Simulation summary

compound  case  theory  remark  interaction energy (0.35 Å apart) [eV]  interaction energy (0.4 Å apart) [eV]  interaction energy (0.45 Å apart) [eV]  interaction energy (0.5 Å apart) [eV]  interaction energy (0.6 Å apart) [eV]  interaction energy (0.7 Å apart) [eV]
isolated neutral Mo–Cd diatomic system  pair energy minus the sum of the isolated-atom energies, lowest state found  scalar-relativistic PBE0  not checked against measurements  8076.1  5545.9  3944.1  2905.2  1670.0  981.2